DFT results

Within r2SCAN, Sb_In in CsCl-type InPd (sublattice concentration 1/16) is found to have a density of states within about 0.4 eV of the Fermi level of 0.310 states/eV per atom.
Within HSE06, the HfGeO4(100) surface in I41/amd (10.0 Å thick) is found to have a surface energy of 0.90 J/m².